First-principles data

At the HSE06 + SOC level, n-type conduction in Ca2Ge7O16 [P-4b2] shows a maximum power factor divided by relaxation time at 300 K of 2.6 ×10¹⁰ W/(m K² s), a maximum power factor divided by relaxation time at 600 K of 7.2 ×10¹⁰ W/(m K² s) and a maximum power factor divided by relaxation time at 900 K of 13 ×10¹⁰ W/(m K² s).